clean Co(0001) surface, surface Co atom (bonded to 9 Co, and to C of the adsorbate; 0.1 Å above the adsorbate-free surface's top heavy atom; one of 3 alike) beside reacted SiMe3(NHSiMe3) (split into C5H16NSi2 (on Co) and CH3 (on Co)), coverage 0.68 per nm² by RPBE ΔSCF on r²SCAN+rVV10 geometries (remark: its lab check passed, but had no case like this; other products may be lower; about the mean of a spin-split line) => binding energy offset of the cobalt 2p3/2 photoemission peak from the substrate's own peak -0.13 eV